Computed values

With r2SCAN, we obtain for MoRh₆Pt (P4/mmm, tetragonal) an elastic constant (C11) of 430 GPa, an elastic constant (C12) of 217 GPa, an elastic constant (C13) of 202 GPa, an elastic constant (C33) of 440 GPa, an elastic constant (C44) of 169 GPa and an elastic constant (C66) of 201 GPa.

Calculations on Rb₂LiGaSb₂ (Ibam, orthorhombic) with HSE06 yield a calculated least direct gap of 1.13 eV, a calculated band gap with spin-orbit coupling of 0.92 eV and a calculated least direct gap with spin-orbit coupling of 0.95 eV.

With HSE06, we obtain for Tl₅PS₄Br₂ (Amm2, orthorhombic) a calculated least direct gap of 2.08 eV, a calculated band gap with spin-orbit coupling of 1.81 eV and a calculated least direct gap with spin-orbit coupling of 1.97 eV.

Calculations on CaRh₆Sn₆ (Immm, orthorhombic) with r2SCAN yield an elastic constant (C11) of 246 GPa, an elastic constant (C12) of 80.7 GPa, an elastic constant (C13) of 82.0 GPa, an elastic constant (C22) of 346 GPa, an elastic constant (C23) of 83.6 GPa and an elastic constant (C33) of 247 GPa.

Calculations on YMg₅Ni₂ (Immm, orthorhombic) with r2SCAN yield a mean Bader basin volume (Y) of 18.9 Å³, a mean Bader basin volume (Mg) of 10.0 Å³ and a mean Bader basin volume (Ni) of 44.5 Å³.

Calculations on CsZnAlAs₂ (Cmme, orthorhombic) with r2SCAN+rVV10 yield a mean electron mass of 0.35 m_e.

Calculations on YHSe (P-6m2, hexagonal) with r2SCAN yield a mean Bader basin volume (Y) of 14.1 Å³, a mean Bader basin volume (H) of 7.8 Å³ and a mean Bader basin volume (Se) of 28.1 Å³.

With r2SCAN+U, we obtain for ZnCrAsO₆ (P4₂nm, tetragonal) an energy above hull of 147 meV/atom and a density of 5.56 g/cm³.